Simulation summary

Tl3PS4 (Pnma); r²SCAN+rVV10; bulk over shear modulus 4.07; longitudinal sound speed 2.26 km/s; transverse sound speed 0.97 km/s; mean sound speed 1.10 km/s; Debye temperature 110 K; minimum lattice thermal conductivity 0.26 W/(m K)
Sm3Au3Sb4 (I-43d); r²SCAN+rVV10; formation energy -1.00 eV/atom